Calculated properties

When a neutral Cu interstitial in BeCu2Cl4 (I-42m) (35-atom cell) is calculated with CAM-B3LYP (remark: doubtful), the calculated max. energy gap near EF is 3.880 eV.

When the (10-10) surface plane of Nb2Co3Sn (P63/mmc) (8.6 Å thick film) is calculated with PBEsol, the workfunction is 4.32 eV.

We ran MACE-MPA-0 (machine-learned potential) on indium-site zinc in MgZr2In (P4/mmm) (1 of 8 replaced) and found that its energy of substitution is 0.51 eV.

We ran HSEsol on oxygen-site chlorine in a sheet of NiO2 (1 of 24 replaced) (remark: doubtful) and found that its electron affinity (EA) is 6.84 eV.

We ran PBEsol on the (100) surface plane of Zr2InAl (I-4m2) (10.4 Å thick film) and found that its workfunction is 3.87 eV.

We ran LDA on the (100) surface plane of HfCuGe2 (P4/nmm) (9.4 Å thick film) and found that its workfunction is 4.69 eV.

We ran PBEsol on the (0001) surface plane of Ti3Mo2 (R-3m) (13.7 Å thick film) and found that its workfunction is 3.73 eV.

When aluminum-site lithium in Ta3AlC2 (P63/mmc) (1 of 8 replaced) is calculated with PBEsol (remark: doubtful), the energy of substitution is 1.49 eV.

When a neutral titanium vacancy in TiMnTe4 (P-3m1) (24-atom supercell, referenced to the pure elements) is calculated with r2SCAN+rVV10, the formation energy is 3.84 eV.

When a free-standing 2D crystal of Hf5SSe8Te (Cm) (2 layers thick) is calculated with r2SCAN+rVV10, the cleavage energy is 0.30 J/m².

We ran PBEsol on indium-site lead (next to 3 As and 1 Sb) in In2Al6AsSb7 (P3m1) (1 of 6 replaced) and found that its energy of substitution is 0.98 eV.

We ran r²SCAN on In2GaAl3As6 (P31m) and found that its lattice constant a is 7.105 angstrom and its cell length c is 6.748 angstrom.

We ran BLYP on the (11-20) surface plane of Cd4HgS2Se3 (R3m) (8.5 Å thick film) and found that its electron affinity (EA) is 4.08 eV.

We ran r²SCAN on the (100) surface of CaIr2In7 (I4/mmm) (4.6 Å film) and found that its average distance from each atom to its closest neighbor is 2.738 angstrom, its vertical distance between the film's topmost and bottommost nuclei is 2.979 angstrom and its minimum distance between any two atoms is 2.590 angstrom.

When a neutral gold antisite on the copper site (next to 1 Au, 1 Cu and 6 Sn) in AuCu3Sn2Bi2 (P3m1) (32-atom supercell, referenced to the pure elements) is calculated with optB88-vdW (remark: doubtful: it includes the strain energy of another functional's geometry), the formation energy is -0.13 eV.

We ran evGW0@r2SCAN on KNa3H4S4 (P1) and found that its calculated Eg is 5.97 eV.

When Ba2CaB2Se6 (C2/m) is calculated with HSE06, the enthalpy of formation is -1.30 eV/atom.

When CdSnGe2O7 (Imma) is calculated with LDA, the calculated max. energy gap near EF is 0.766 eV and the calculated energy separation between the highest filled and lowest empty states is 0.766 eV.

When gallium-site lead (site 3 of 4) in Ga4AlN2P3 (R3m) (1 of 12 replaced) is calculated with HSE03, the density of states N(E) averaged over approximately EF ± 0.4 eV is 0.149 states/eV per atom.

When nitrogen-site carbon (site 2 of 3) in Hf3Zr2TiN6 (P-3m1) (1 of 24 replaced) is calculated with r²SCAN, the lattice constant a is 3.190 angstrom, the cell length c is 15.62 angstrom, the mean dopant-site bond length (CN = 6) is 2.258 angstrom and the lattice volume change on a per-atom basis is 0.343 %.

We ran SCAN+rVV10 on neutral interstitial hafnium in Hf2ZrS4Se2 (P3m1) (36-atom supercell, referenced to the pure elements) (remark: doubtful: it includes the strain energy of another functional's geometry) and found that its formation energy is -1.49 eV.

When a neutral Ti vacancy (5-fold site) in Ti4N3 (I4/mmm) (35-atom cell, Ti-rich) is calculated with HSE06 (remark: doubtful: it includes the strain energy of another functional's geometry), the formation energy is 4.25 eV.

When Hf4NiGe (I422) is calculated with MS-PBEl (remark: doubtful: it includes the strain energy of another functional's geometry), the energy relative to the composition-weighted average of Hf2Ge and Hf2Ni in their I4/mcm forms is 52.80 meV/atom.

We ran HSE06+D3 on Hf2SnSSe5 (Cm) and found that its calculated lowest direct bandgap is 1.321 eV.